DFT results

| Formula | Space group | System | Functional | Remark | Surface energy σ [J m⁻²] |
|---|---|---|---|---|---|
| (11-20) AlGa2Sb3 surface | P3m1 | thickness t = 6.5 Å | LDA | - | 0.69 |
| (100) Ni3Co2Fe surface | C2/m | thickness t = 8.0 Å | LDA | doubtful: it includes the strain energy of another functional's geometry | 2.62 |